First-principles data

* monoclinic ZrO2, carbon-strontium pair (C(O)–Sr(Zr)), charge -1, spin 1/2, on the O site with 3 Zr at a mean 2.09 Å, about C1 symmetry, nucleus: Zr with 6 O at 2.04 to 2.32 Å and 1 C at 2.27 Å, 2.27 Å from the atom with the most spin: HSE06 (remark: the isotropic part is numerically unsure by about 3 MHz; the isotropic part lacks core polarization) ⁹¹Zr hyperfine interaction tensor eigenvalue closest to zero 11.0 MHz, intermediate-magnitude principal value of the ⁹¹Zr hyperfine tensor 14.3 MHz, largest-magnitude principal value of the ⁹¹Zr hyperfine tensor 15.0 MHz